{"formula": "CsRbThGeS4", "sg": "P2/m, no. 10", "xc": "mBEEF", "ΔHf [eV atom⁻¹]": -1.40}
{"formula": "Sr2LaCu", "sg": "P4mm", "xc": "DFT-HSE06", "calculated E_gap [eV]": 0.00}
{"formula": "In2Br4ICl", "sg": "Cm", "xc": "r²SCAN+rVV10", "calculated direct gap Eg,dir [eV]": 2.807}
{"formula": "YSeO3F", "sg": "P2_1/m, no. 11", "xc": "DFT-r2SCAN", "V/N [A^3/atom]": 16.7}
{"formula": "NbCd3", "sg": "Pm-3m, no. 221", "xc": "DFT-PBEsol", "density of states N(E) averaged over approximately EF ± 0.2 eV [states/eV per atom]": 0.424, "Fermi-surface average of vF [10⁵ m/s]": 4.756, "Voigt–Reuss–Hill shear modulus [GPa]": 55.87, "Hill Young's modulus EH [GPa]": 143.8, "c11 [GPa]": 163.2, "c12 [GPa]": 87.44}
{"formula": "GaS (gallium monosulfide)", "sg": "R-3m, no. 166", "xc": "revPBE0", "remark": "doubtful: it includes the strain energy of another functional's geometry", "ΔE relative to R3m [meV/atom]": 4.26}
{"formula": "SrAl2Si2O8 (strontium aluminosilicate)", "sg": "P-3, no. 147", "xc": "r²SCAN0", "calculated direct gap Eg,dir [eV]": 7.919}
{"formula": "Hf4SeS", "sg": "P-6m2", "xc": "PET-MAD-S 1.6 (machine-learned potential)", "c44 [GPa]": 90.70, "Voigt-Reuss-Hill Poisson ratio ν_VRH": 0.249, "speed of sound (longitudinal, polycrystalline) [km s⁻¹]": 4.184, "transverse elastic wave velocity in the polycrystal [km s⁻¹]": 2.420, "Debye temperature ΘD from the average sound velocity [K]": 294.1}